Calculated properties

When a Mg–As defect pair (MgGa–AsGa) in zinc-blende gallium(III) arsenide in F-43m, no. 216 (charge +1, atom: Mg with 4 As at 2.52 to 2.59 Å, part of the defect) is calculated with r2SCAN meta-GGA, the Mg Bader charge q (ground state) is 1.53 e.